DFT results

With r2SCAN on r2SCAN+rVV10 geometries, we obtain for a C atom (in a molecule with no bond to the surface; bonded to 3 H and C; 1.5 Å above the adsorbate-free surface's top heavy atom) of intact adsorbed (3-aminopropyl)triethoxysilane on CH₃-functionalized a-SiO₂ with 4.1 Si-CH₃ sites per nm² (surface coverage 0.69 nm⁻²) (remark: one small patch, and a learned potential made the glass) a Bader charge on C in the ground state of 0.00 e, a Bader charge of C with the core hole (hole charge included) of -1.14 e and a Bader electrons gained by the adsorbate upon core-hole creation (overestimates the charge transfer) of 0.05.
With r2SCAN meta-GGA, we obtain for a Ga atom (bonded to 4 O; 2.39 Å from the defect) at interstitial H (charge -1; as a hydroxyl; nearest metals Ga at 2.3 Å, Ga at 2.4 Å, Ga at 2.7 Å, Zn at 2.7 Å and Zn at 2.7 Å) in InGaZnO₄ in the amorphous state (remark: not checked against measurements; a learned potential made the glass; the structure isn't a minimum in HSE06; it may ionize in a larger cell; metals trap two of the electrons, and in HSE06 such forms are almost never as stable as charge +1; includes a lasting rearrangement of the glass; without the cell's charged background, about 0.2 eV higher per unit of positive charge; with the core hole its sign may differ) an initial-state ΔBE(Ga 1s) vs. the Ga mean in the defect-free film of 0.45 eV and an initial-state ΔBE(Ga 1s) vs. the same atom without the defect of 0.29 eV.